Q: What does r2SCAN give for Sc6P2S (P21/c)?
A: The elastic tensor component C11 is 120 GPa, the elastic tensor component C12 is 66.3 GPa, the elastic tensor component C13 is 34.6 GPa, the elastic tensor component C22 is 168 GPa, the elastic tensor component C23 is 63.2 GPa and the elastic tensor component C33 is 143 GPa.

Q: What does r2SCAN give for Ca3Al2Ge4 (C2/m)?
A: The absorptive part of the interband relative permittivity at 0.5 eV is 23, the absorptive part of the interband relative permittivity at 0.75 eV is 12, the absorptive part of the interband relative permittivity at 1 eV is 7.4, the absorptive part of the interband relative permittivity at 1.25 eV is 4.7, the absorptive part of the interband relative permittivity at 1.5 eV is 5.5 and the absorptive part of the interband relative permittivity at 2 eV is 14.